Computed values

o-Hf0.5Zr0.5O2(100)/a-SiO2 heterostructure, Hf atom (bonded to 7 O at 1.99 to 2.61 Å and 1 F at 2.17 Å; bonded to the added F; 0.7 Å into the orthorhombic Hf0.5Zr0.5O2 from the interface) at an O vacancy with added F (charge +1; 0.7 Å into the orthorhombic Hf0.5Zr0.5O2 from the interface) in a stack by hybrid DFT (HSE06) (remark: one small model of the interface; the alloy is an ordered stand-in) => IAO-derived net atomic charge q(Hf) in the ground state 1.67 e
bilayer of a-HfO2 on top of a-Al2O3, Hf atom (bonded to 6 O at 2.00 to 2.23 Å; 2.7 Å from the defect's centre; 3.3 Å into the amorphous HfO2 from the interface) at an O vacancy (charge +2; 5.1 Å into the amorphous HfO2 from the interface) in a stack by hybrid DFT (HSE06) (remark: one small model of the interface; includes a wider rearrangement of the stack) => IAO-derived net atomic charge q(Hf) in the ground state 1.53 e